Crystal & Symmetry & Method & Result \\
\hline
Li2BaGeTeSe3 & Cm & r2SCAN+rVV10 & electron mass 4° off the a-axis 0.33 m0; electron effective mass along b 0.42 m0; m_e* at 4° from the ab-plane normal 0.43 m0 \\
Cs3AcAs2O6 & P-3m1 & DFT-r2SCAN & ab-plane effective electron mass 1.5 m0; electron effective mass m_e* along the c direction 5.1 m0 \\
TlAc(BO3)2 & C2/c & DFT-r2SCAN & electron effective mass along b 0.36 m0; effective mass of conduction electrons along a direction inclined 5° to the reciprocal lattice vector a* 0.40 m0; electron effective mass along a direction 5° from [001] 0.88 m0 \\
C9H8O4S & P-1 & r2SCAN+rVV10 & electron effective mass along the a axis 1.3 m0; electron effective mass along a direction 10° from [001] 8.6 m0 \\
NaHP2O6 & C2/c & DFT-r2SCAN & electron effective mass along a direction 24° from [001] 0.54 m0; electron effective mass along b 0.58 m0; m_e* at 19° from [101] 0.59 m0 \\
Ba3AsP & Cmmm & r2SCAN+rVV10 & electron effective mass m_e* along the c direction 0.19 m0; electron effective mass along b 0.51 m0; electron effective mass along the a axis 0.73 m0 \\
Rb8Fe2O7 & P21/c & r2SCAN+U & m_e* at 5° from the ab-plane normal 0.48 m0; electron mass 5° off the a-axis 0.50 m0; electron effective mass along b 0.53 m0 \\
CsRb2Ag3P2 & R-3m & r2SCAN+rVV10 & ab-plane effective electron mass 0.30 m0; electron effective mass m_e* along the c direction 0.56 m0 \\
Ag3SI & R3 & DFT-r2SCAN & ab-plane effective electron mass 0.20 m0; electron effective mass m_e* along the c direction 0.21 m0 \\
Cs3Bi3NpSe8 & R-3m & r2SCAN+rVV10 & ab-plane effective electron mass 7.9 m0; electron effective mass m_e* along the c direction 15 m0 \\
SrLaScO4 & Cmc2_1 & DFT-r2SCAN & electron effective mass m_e* along the c direction 0.61 m0; electron effective mass along the a axis 0.86 m0; electron effective mass along b 4.3 m0 \\
Cs2RbSrBr5 & Immm & r2SCAN+rVV10 & electron effective mass along the a axis 0.41 m0; electron effective mass m_e* along the c direction 0.45 m0; electron effective mass along b 0.46 m0 \\
SrZnSnSe4 & Ama2 & r2SCAN+rVV10 & electron effective mass m_e* along the c direction 0.59 m0; electron effective mass along the a axis 0.93 m0; electron effective mass along b 1.8 m0 \\
Na4NiU3N8 & C2/m & DFT-r2SCAN & electron mass 3° off the a-axis 3.1 m0; electron effective mass along b 5.3 m0; m_e* at 3° from the ab-plane normal 19 m0 \\
C12H10ClIN2 & P-1 & r2SCAN+rVV10 & m_e* at 19° from the ab-plane normal 1.7 m0; m_e* at 13° from b 16 m0; electron mass 21° off the a-axis 28 m0 \\
C12H13N3O4 & Cc & r2SCAN+rVV10 & electron effective mass along b 16 m0; m_e* at 10° from the ab-plane normal 21 m0; electron mass 10° off the a-axis 30 m0 \\
MgMn2V2O8 & Amm2 & r2SCAN+U & electron effective mass m_e* along the c direction 2.9 m0; electron effective mass along b 3.2 m0; electron effective mass along the a axis 9.1 m0 \\
AgBi(CO3)2 & C2/c & DFT-r2SCAN & effective mass of conduction electrons along a direction inclined 9° to the reciprocal lattice vector a* 0.59 m0; electron effective mass along a direction 9° from [001] 1.1 m0; electron effective mass along b 13 m0 \\
Na4Pa3TaN8 & R-3m & DFT-r2SCAN & ab-plane effective electron mass 3.9 m0; electron effective mass m_e* along the c direction 5.9 m0 \\
Nb3O7F & Cmmm & DFT-r2SCAN & electron effective mass along the a axis 0.26 m0; electron effective mass m_e* along the c direction 0.68 m0 \\
RbSnPO4 & P2_1/m & DFT-r2SCAN & electron effective mass along the a axis 0.67 m0; electron effective mass along b 0.68 m0 \\
Nb4SiSe8 & R3m & DFT-r2SCAN & ab-plane effective electron mass 0.93 m0; electron effective mass m_e* along the c direction 1.1 m0 \\
FrK4H5 & C2/m & r2SCAN+rVV10 & electron effective mass along b 0.43 m0; m_e* at 15° from [101] 0.64 m0; m_e* at 4° from [10−1] 0.89 m0 \\
RbMnGaF6 & P312 & r2SCAN+U & ab-plane effective electron mass 0.56 m0; electron effective mass m_e* along the c direction 0.65 m0 \\
Ag2AuNpO6 & C2/m & DFT-r2SCAN & electron effective mass along b 1.3 m0; electron effective mass m_e* along the c direction 1.5 m0; effective mass of electrons normal to the (100) plane 34 m0 \\
gallium selenite & P6_3/m & DFT-r2SCAN & ab-plane effective electron mass 0.72 m0; electron effective mass m_e* along the c direction 0.50 m0 \\
CsHgScCl6 & P312 & r2SCAN+rVV10 & ab-plane effective electron mass 1.0 m0; electron effective mass m_e* along the c direction 5.5 m0 \\
Rb2ReBr5Cl & I4mm & r2SCAN+rVV10 & ab-plane effective electron mass 2.2 m0; electron effective mass m_e* along the c direction 1.2 m0 \\
BaOsO4I & C2/m & r2SCAN+rVV10 & electron effective mass along b 6.0 m0; m_e* (⊥ ab) 7.9 m0; electron effective mass along the a axis 13 m0 \\
Na2PaUO6 & P2_1/c & DFT-r2SCAN & m_e* at 10° from the ab-plane normal 4.5 m0; electron mass 10° off the a-axis 5.5 m0; electron effective mass along b 5.5 m0 \\
C16H18O2 & Fdd2 & r2SCAN+rVV10 & electron effective mass along b 3.6 m0; electron effective mass along the a axis 5.4 m0; electron effective mass m_e* along the c direction 12 m0 \\
Sb2OS2 & P4/nmm & r2SCAN+rVV10 & ab-plane effective electron mass 0.16 m0; electron effective mass m_e* along the c direction 4.9 m0 \\